With harmonic transition-state theory on optB88-vdW//rev-vdW-DF2, we obtain for the reaction CNH* → NH* + C* on Al/Ni-terminated NiAl(110) (remark: the same calculation in rev-vdW-DF2 missed its lab check on barriers) a log10(k_f/s⁻¹) at 200 °C of 2.7, a log10(k_f/s⁻¹) at 300 °C of 4.5, a log10(k_f/s⁻¹) at 400 °C of 5.8 and a lg(k_rev/s⁻¹) at 300 °C, site-normalised, unit coverages of 0.8. With harmonic transition-state theory on rev-vdW-DF2, we obtain for the reaction cyclo[C(CH(CH3)2)CHCH2C(CH3)CHCH]* → cymene* + H* on Ru(10-15) (cymene: p-cymene) (remark: this method missed its lab check on barriers) a log10(k_f/s⁻¹) at 200 °C of 8.7, a log10(k_f/s⁻¹) at 300 °C of 9.4, a log10(k_f/s⁻¹) at 400 °C of 10.0 and a lg(k_rev/s⁻¹) at 300 °C, site-normalised, unit coverages of 3.9. Calculations on the reaction Ti(CH3CH(CH3)O)* → Ti(CH3C(CH3)O)* + H* on Si-terminated C54-TiSi2(111) with harmonic transition-state theory on RPBE//rev-vdW-DF2 (remark: the barrier may be too low, as DFT didn't follow the whole path; the saddle is mainly another motion than the bond's breaking) yield a log10(k_f/s⁻¹) at 200 °C of 0.1, a log10(k_f/s⁻¹) at 300 °C of 2.4, a log10(k_f/s⁻¹) at 400 °C of 4.0 and a lg(k_rev/s⁻¹) at 300 °C, site-normalised, unit coverages of 9.4. With harmonic transition-state theory on rev-vdW-DF2, we obtain for the reaction C2H4* → 2 CH2* on Mo(321) (remark: this method missed its lab check on barriers) a log10(k_f/s⁻¹) at 200 °C of 5.7, a log10(k_f/s⁻¹) at 300 °C of 7.1, a log10(k_f/s⁻¹) at 400 °C of 8.2, a lg(k_rev/s⁻¹) at 300 °C, site-normalised, unit coverages of 5.8 and a log10 of the reactive sticking coefficient at 300 °C of 0.0. With harmonic transition-state theory on RPBE//rev-vdW-DF2, we obtain for the elementary step *BO → *B + *O on Rh(211) a log10(k_f/s⁻¹) at 200 °C of -5.4, a log10(k_f/s⁻¹) at 300 °C of -2.3, a log10(k_f/s⁻¹) at 400 °C of -0.1 and a lg(k_rev/s⁻¹) at 300 °C, site-normalised, unit coverages of 4.6. Calculations on the reaction CH3CH2CH3* → CH3CH2CH2* + H* on Si-terminated hexagonal MoSi2(10-11) with harmonic transition-state theory on optB88-vdW//rev-vdW-DF2 (remark: the same calculation in rev-vdW-DF2 missed its lab check on barriers) yield a log10(k_f/s⁻¹) at 200 °C of -3.4, a log10(k_f/s⁻¹) at 300 °C of -0.8, a log10(k_f/s⁻¹) at 400 °C of 1.0, a lg(k_rev/s⁻¹) at 300 °C, site-normalised, unit coverages of -1.9 and a log10 of the reactive sticking coefficient at 300 °C of -12.5. With harmonic transition-state theory on optB88-vdW//rev-vdW-DF2, we obtain for the reaction Al(CH3CH(CH2)CH3)2(Cp)* → Al(CH3CH(CH2)CH3)(Cp)* + CH3CH(CH2)CH3* on Al-terminated Al3Ti(110) (remark: the same calculation in rev-vdW-DF2 missed its lab check on barriers; the path may rise further; only an estimate, as no saddle converged) a log10(k_f/s⁻¹) at 200 °C of 5.2, a log10(k_f/s⁻¹) at 300 °C of 6.5, a log10(k_f/s⁻¹) at 400 °C of 7.4, a lg(k_rev/s⁻¹) at 300 °C, site-normalised, unit coverages of 1.1 and a log10 of the reactive sticking coefficient at 300 °C of -3.7. With harmonic transition-state theory on rev-vdW-DF2, we obtain for CO2* → CO* + O* on the Si-terminated NbSi2(10-12) surface (remark: this method missed its lab check on barriers; the surface itself rearranges) a log10(k_f/s⁻¹) at 200 °C of 11.3, a log10(k_f/s⁻¹) at 300 °C of 11.5, a log10(k_f/s⁻¹) at 400 °C of 11.7 and a lg(k_rev/s⁻¹) at 300 °C, site-normalised, unit coverages of -2.6. Calculations on the reaction Ir(MeCp)* → Ir(cyclo[C(CH2)CHCHCHCH])* + H* on Ir(211) with harmonic transition-state theory on RPBE//rev-vdW-DF2 yield a log10(k_f/s⁻¹) at 200 °C of 5.9, a log10(k_f/s⁻¹) at 300 °C of 7.0, a log10(k_f/s⁻¹) at 400 °C of 7.8 and a lg(k_rev/s⁻¹) at 300 °C, site-normalised, unit coverages of 2.4. With harmonic transition-state theory on rev-vdW-DF2, we obtain for the surface reaction HCN_ads → CH_ads + N_ads on NiSi(111), Ni/Si termination (remark: this method missed its lab check on barriers) a log10(k_f/s⁻¹) at 200 °C of -1.7, a log10(k_f/s⁻¹) at 300 °C of 1.0, a log10(k_f/s⁻¹) at 400 °C of 2.8, a lg(k_rev/s⁻¹) at 300 °C, site-normalised, unit coverages of 0.4 and a log10 of the reactive sticking coefficient at 300 °C of 0.0. With harmonic transition-state theory on RPBE//rev-vdW-DF2, we obtain for the cyclo[CCHCHCHCHCH](a) → CHCHCHCHCHC(a) step on a TiN(100) slab with mixed N–Ti termination a log10(k_f/s⁻¹) at 200 °C of -19.1, a log10(k_f/s⁻¹) at 300 °C of -13.7, a log10(k_f/s⁻¹) at 400 °C of -9.9 and a common logarithm of the rate constant of the back reaction in s⁻¹ at 300 °C of 9.3. Calculations on the formation of SiH3SiH2SiH2* and HCl* from Si3H8* and Cl* on the Si-terminated (011) facet of IrSi (unit cell with b < a < c) with harmonic transition-state theory on RPBE//rev-vdW-DF2 (remark: only an estimate, as no saddle converged; further bonds break past the saddle) yield a log₁₀(k_1/s⁻¹), forward step, per site with θ = 1 for each adsorbed reactant, T = 200 °C of 6.4, a log₁₀(k_1/s⁻¹), forward step, per site with θ = 1 for each adsorbed reactant, T = 300 °C of 7.4 and a log₁₀(k_1/s⁻¹), forward step, per site with θ = 1 for each adsorbed reactant, T = 400 °C of 8.0. Calculations on the reaction Al(CH3)Cl* → Al(CH3)* + Cl* on Cu(111) with harmonic transition-state theory on optB88-vdW//rev-vdW-DF2 (remark: the same calculation in rev-vdW-DF2 missed its lab check on barriers; the saddle has no imaginary mode on a rigid slab) yield a log10(k_f/s⁻¹) at 200 °C of 9.2, a log10(k_f/s⁻¹) at 300 °C of 9.7, a log10(k_f/s⁻¹) at 400 °C of 10.1 and a lg(k_rev/s⁻¹) at 300 °C, site-normalised, unit coverages of 12.1. Calculations on SiCl2F2* ⟶ SiCl2F* + F* at the Si-terminated (011) facet of PtSi (lattice constants b < a < c) with harmonic transition-state theory on optB88-vdW//rev-vdW-DF2 (remark: the same calculation in rev-vdW-DF2 missed its lab check on barriers) yield a log10(k_f/s⁻¹) at 200 °C of 3.5, a log10(k_f/s⁻¹) at 300 °C of 5.1, a log10(k_f/s⁻¹) at 400 °C of 6.1, a lg(k_rev/s⁻¹) at 300 °C, site-normalised, unit coverages of -4.7 and a log10 of the reactive sticking coefficient at 300 °C of -7.6. With harmonic transition-state theory on r²SCAN+rVV10//rev-vdW-DF2, we obtain for the WBr2 + H → WBr + HBr reaction with all species adsorbed on W(110) (remark: the same calculation in rev-vdW-DF2 missed its lab check on barriers; probably too high; only an estimate, as no saddle converged) a log₁₀(k_1/s⁻¹), forward step, per site with θ = 1 for each adsorbed reactant, T = 200 °C of -20.3, a log₁₀(k_1/s⁻¹), forward step, per site with θ = 1 for each adsorbed reactant, T = 300 °C of -14.1, a log₁₀(k_1/s⁻¹), forward step, per site with θ = 1 for each adsorbed reactant, T = 400 °C of -9.7 and a lg(k_rev/s⁻¹) at 300 °C, site-normalised, unit coverages of 8.2. With harmonic transition-state theory on rev-vdW-DF2, we obtain for scission of SiH3F* into SiH3* and F* on Si-terminated MnP-type RhSi(011) (cell axes ordered b < a < c) (remark: this method missed its lab check on barriers; only an estimate, as no saddle converged) a log10(k_f/s⁻¹) at 200 °C of 11.3, a log10(k_f/s⁻¹) at 300 °C of 11.6, a log10(k_f/s⁻¹) at 400 °C of 11.8, a lg(k_rev/s⁻¹) at 300 °C, site-normalised, unit coverages of 3.0 and a log10 of the reactive sticking coefficient at 300 °C of -0.1.